Computed values

With DFT (r2SCAN), we obtain for Ba5Sn4 in C2/m an average Ba Bader charge of 1.15 e and an average Sn Bader charge of -1.44 e.
With r²SCAN+rVV10, we obtain for Na₂BaPbSb₂ in Pmc2₁, no. 26 an average Na Bader charge of 0.81 e, an average Ba Bader charge of 1.28 e, an average Pb Bader charge of -0.03 e and an average Sb Bader charge of -1.43 e.
With DFT (r2SCAN), we obtain for Ni2CuAgN in P4/mmm an average Ni Bader charge of 0.44 e, an average Cu Bader charge of 0.51 e, an average Ag Bader charge of -0.13 e and an average N Bader charge of -1.25 e.
Calculations on AgSbSCl₂ in Cmcm, no. 63 with r²SCAN+rVV10 yield an average Ag Bader charge of 0.54 e, an average Sb Bader charge of 1.47 e, an average S Bader charge of -0.75 e and an average Cl Bader charge of -0.63 e.
With DFT (r2SCAN), we obtain for Sr2AgZn3Si4 in P-4m2 an average Sr Bader charge of 1.37 e, an average Ag Bader charge of -0.44 e, an average Zn Bader charge of -0.02 e and an average Si Bader charge of -0.56 e.
Calculations on Ca₂Pd₄GeP₃ in P4̄m2, no. 115 with DFT (r2SCAN) yield an average Ca Bader charge of 1.44 e, an average Pd Bader charge of -0.40 e, an average Ge Bader charge of 0.21 e and an average P Bader charge of -0.50 e.
Calculations on ZrNbAs in Pmmn, no. 59 with DFT (r2SCAN) yield an average Zr Bader charge of 1.31 e, an average Nb Bader charge of 0.43 e and an average As Bader charge of -1.74 e.
With r²SCAN+U+rVV10, we obtain for TlHgVCl₄ in P2₁/m, no. 11 an average Tl Bader charge of 0.76 e, an average Hg Bader charge of 0.06 e, an average V Bader charge of 1.72 e and an average Cl Bader charge of -0.63 e.
With DFT (r2SCAN), we obtain for Ti3VMo in C2/m an average Ti Bader charge of 0.70 e, an average V Bader charge of -0.31 e and an average Mo Bader charge of -1.79 e.
With DFT (r2SCAN), we obtain for PtInF₆ in P1̄, no. 2 an average Pt Bader charge of 1.73 e, an average In Bader charge of 2.22 e and an average F Bader charge of -0.66 e.
Calculations on HfTiZn₂In in Amm2, no. 38 with DFT (r2SCAN) yield an average Hf Bader charge of 1.10 e, an average Ti Bader charge of 1.08 e, an average Zn Bader charge of -0.71 e and an average In Bader charge of -0.77 e.
With DFT (r2SCAN), we obtain for Ba2Pd17 in R-3m an average Ba Bader charge of 1.31 e and an average Pd Bader charge of -0.15 e.
With r²SCAN+rVV10, we obtain for Tl₃Bi₂ScS₆ in C2/m, no. 12 an average Tl Bader charge of 0.61 e, an average Bi Bader charge of 1.37 e, an average Sc Bader charge of 1.87 e and an average S Bader charge of -1.07 e.
Calculations on HfZr2Ni2Pd2P4 in Pm with DFT (r2SCAN) yield an average Hf Bader charge of 1.80 e, an average Zr Bader charge of 1.70 e, an average Ni Bader charge of -0.14 e, an average Pd Bader charge of -0.39 e and an average P Bader charge of -1.04 e.
With DFT (r2SCAN), we obtain for Ca₃PdSn₃ in C2/m, no. 12 an average Ca Bader charge of 1.38 e, an average Pd Bader charge of -1.11 e and an average Sn Bader charge of -1.01 e.
With DFT (r2SCAN), we obtain for HfTiGa2 in I41md an average Hf Bader charge of 1.37 e, an average Ti Bader charge of 1.24 e and an average Ga Bader charge of -1.31 e.
Calculations on NbRhSb in F4̄3m, no. 216 with DFT (r2SCAN) yield an average Nb Bader charge of 1.24 e, an average Rh Bader charge of -1.10 e and an average Sb Bader charge of -0.14 e.
With DFT (r2SCAN), we obtain for Sc₈NiGa₃ in P6₃mc, no. 186 an average Sc Bader charge of 1.31 e, an average Ni Bader charge of -3.08 e and an average Ga Bader charge of -2.46 e.
Calculations on NbWB₂ in Pmc2₁, no. 26 with DFT (r2SCAN) yield an average Nb Bader charge of 1.26 e, an average W Bader charge of 0.63 e and an average B Bader charge of -0.95 e.
Calculations on RhPt₂Bi₄ in C2/m, no. 12 with DFT (r2SCAN) yield an average Rh Bader charge of -0.42 e, an average Pt Bader charge of -0.83 e and an average Bi Bader charge of 0.52 e.
With r²SCAN+U+rVV10, we obtain for LiFe2Br6 in C2/c an average Li Bader charge of 0.90 e, an average Fe Bader charge of 1.31 e and an average Br Bader charge of -0.59 e.
Calculations on Sn₃Sb in C222, no. 21 with r²SCAN+rVV10 yield an average Sn Bader charge of 0.07 e and an average Sb Bader charge of -0.22 e.
Calculations on LiPaPN in P4/nmm, no. 129 with DFT (r2SCAN) yield an average Li Bader charge of 0.85 e, an average Pa Bader charge of 2.41 e, an average P Bader charge of -1.76 e and an average N Bader charge of -1.50 e.
With r²SCAN+rVV10, we obtain for Rb2ZnSnTe4 in I-42m an average Rb Bader charge of 0.78 e, an average Zn Bader charge of 0.61 e, an average Sn Bader charge of 0.82 e and an average Te Bader charge of -0.74 e.